Within r²SCAN ΔSCF on r²SCAN+rVV10 geometries, an O atom (in CO2; bonded to C) of reacted CO2 (inserted into a surface Si-Si bond) on (2×1)-reconstructed Si(100) surface with one Si–NH₂ and one Si–H per dimer, all Si–NH₂ on the same side of the row (coverage 0.85 × 10¹⁴ cm⁻²) (remark: not checked against measurements; other products may be lower; less sure, as electrons probably drifted into a level that the hole pulls down) is found to have a core-level O 1s binding-energy shift (relative to O bonded to C in gaseous CO2) of -6.18 eV and a final-state (screening) part of the O 1s shift (relative to O bonded to C in gaseous CO2) of -3.46 eV.